Calculated properties

## SiO2(101) (α-cristobalite, 4.9 single silanols/nm²), reaction O-AlMe2* + tBuOH → O-AlMe(OtBu)* + CH4 (co-reactant's ligand exchange; following O-H* + AlMe3 → O-AlMe2* + CH4; the grafted Al is bonded to one O and one OH of the surface), 1.63 nm² cell
r2SCAN+rVV10 results
saddle-point distance R(Al···O) of the bond formed in the reaction: 1.88 Å
saddle-point distance R(H···O) of the bond formed in the reaction: 1.39 Å
saddle-point distance R(H···C) of the bond formed in the reaction: 1.39 Å
transition-state O-H bond length, shorter of the two bonds broken: 1.08 Å
transition-state O-H bond length, longer of the two bonds broken: 1.26 Å
TS bond length of the scissile Al-C bond: 2.05 Å